{"formula": "the aqueous conversion of [VO2F2]⁻ (tetrahedral, singlet) to [VO2F2(H2O)2]⁻ (octahedral, singlet)", "case": "balanced by liquid water", "xc": "ωB97M-V/SMD//B3LYP-D4 with no outer waters", "remark": "not checked against measurements", "standard Gibbs energy change at 25 °C [kJ/mol]": 36.0}
{"formula": "clean Cu(111)", "case": "O atom (bonded to 2 H, and to Cu of the surface) of intact adsorbed H2O, 1.14 nm⁻² coverage", "xc": "RPBE ΔSCF on r2SCAN+rVV10 geometries", "core-level O 1s binding energy (from the Fermi level, calibrated to one measured line) [eV]": 533.15}
{"formula": "Zn in place of one Al atom in the top plane of the Al-terminated Al3Ti(110) surface", "xc": "BEEF-vdW on rescaled rev-vdW-DF2 geometries", "remark": "the same calculation in rev-vdW-DF2 missed its lab check on pure metals", "substitution energy (Zn taken from solid Zn, Al returned to solid Al) [eV]": 0.21, "segregation energy (from the like site 5.4 Å deep, negative if this site is favored) [eV]": -0.33}
{"formula": "a free-standing (101) film of 12 cation layers cut from polar orthorhombic (Pca21) HfO2", "case": "polar axis c, with 1 × (OH⁻ added on the positive face and H⁺ added on the negative face) per 36 Å² cell", "xc": "r2SCAN+rVV10", "remark": "not checked against measurements", "surface energy (mean of both faces, relative to the crystal and free H2O at 0 K) [J/m2]": 1.55, "energy relative to the bulk monoclinic (P21/c) phase and free H2O at 0 K [meV per cation]": 338.8, "energy of the crystal that it was cut from relative to the bulk monoclinic (P21/c) phase [meV per cation]": 44.8, "energy change from the bare film (per pair of charges put on the faces, taking up H2O, negative if favorable) [eV]": -4.387}
{"formula": "bond scission of adsorbed CH2CH that gives CH2C* and H* on molybdenum (110)", "xc": "rev-vdW-DF2", "remark": "this method missed its lab check", "activation barrier from the adsorbed reactant [eV]": 0.69}
{"formula": "ScCu4In", "sg": "#216", "case": "structure optimized with r2SCAN", "xc": "r2SCAN with spin–orbit coupling + Boltzmann transport with a constant relaxation time", "remark": "the same calculation in r2SCAN missed its lab check on Hall coefficients for a constant mean free path; the mean Hall coefficient's sign depends on the scattering that is assumed", "ordinary weak-field Hall coefficient at 295 K (negative if electron-like) [×10⁻¹⁰ m³/C]": -135}
{"formula": "InGaZnO4", "sg": "#10", "case": "point defect v_{O}, cation-ordered phase, lowest-total-energy configuration at each defect charge", "xc": "hybrid DFT (HSE06)", "remark": "its two charges lie on unlike sites or axes; not checked against measurements", "transition level above valence band (+2/0) [eV]": 2.57, "pressure coefficient of the transition level's height above the valence band (+2/0) [meV/GPa]": -42, "pressure coefficient of the transition level's depth below the conduction band (+2/0) [meV/GPa]": 65}
{"formula": "freestanding (001)-oriented ZrO2 thin film 6 cation layers thick, cut from the ferroelectric orthorhombic Pca2_1 phase", "case": "polar c direction, ε∥ = -1.5% (biaxial), both faces bare, their signs taken from the polarization as cut", "xc": "r2SCAN+rVV10", "remark": "not checked against measurements; the film left that phase as it relaxed, and what it became depends on the search", "mean bond length in cation layer 1 (counted from the polarization's positive face) [Å]": 2.054, "mean bond length in cation layer 2 (counted from the polarization's positive face) [Å]": 2.115, "mean bond length in cation layer 3 (counted from the polarization's positive face) [Å]": 2.136, "mean bond length in cation layer 4 (counted from the polarization's positive face) [Å]": 2.136, "mean bond length in cation layer 5 (counted from the polarization's positive face) [Å]": 2.115, "mean bond length in cation layer 6 (counted from the polarization's positive face) [Å]": 2.054}
{"formula": "α-cristobalite SiO2(101) with 4.9 single silanols per nm²", "case": "Cl atom (in C3H7Cl2HfO; bonded to Hf; accepting an H bond from O; one of 2 alike) of the adsorbed product of the step O-HfCl3* + iPrOH → O-HfCl2(OiPr)* + HCl (earlier: HfCl4 binds at O-H and loses Cl as HCl), coverage 0.61 per nm²", "xc": "r2SCAN+rVV10", "remark": "the product may have lower forms", "bond length Cl-Hf [Å]": 2.40, "hydrogen-bond length from H to its acceptor (accepted from O) [Å]": 2.19, "height above the adsorbate-free surface's top heavy atom [Å]": 1.6}
{"formula": "clean alpha-Al2O3 (0001)", "case": "ordered monolayer of the sulfonic acid C10H5F17O3S (R-SO3H → RSO3* + H*, R = 1H,1H,2H,2H-perfluorodecyl, H* on a surface anion), packing density 2.04 molecules/nm², 2 per supercell", "xc": "r2SCAN+rVV10 on rev-vdW-DF2 geometries", "remark": "this kind of calculation missed its lab check; such changes were mostly too negative; a surface atom has sunk, which raises the work function, and another form may be as low", "change in work function on coating (the step in the vacuum level, with no band bending) [eV]": 0.81}
{"formula": "RhAs", "sg": "Pnma", "case": "r2SCAN structure, axes b < a < c", "xc": "hybrid DFT (HSE06)", "ballistic conductance per area (across the (001) plane) [×10¹⁵ S/m²]": 0.406, "ballistic conductance per area (across the (100) plane) [×10¹⁵ S/m²]": 0.265, "ballistic conductance per area (across the (010) plane) [×10¹⁵ S/m²]": 0.361, "ballistic conductance per area (across the (110) plane) [×10¹⁵ S/m²]": 0.345, "ballistic conductance per area (across the (101) plane) [×10¹⁵ S/m²]": 0.345, "ballistic conductance per area (across the (011) plane) [×10¹⁵ S/m²]": 0.385}
{"formula": "Sn_5 cluster on graphene", "case": "not reacted with the substrate", "xc": "r2SCAN+rVV10", "remark": "this method missed its lab check", "energy of the heaped or upright form less the flat-lying form [eV]": -0.80}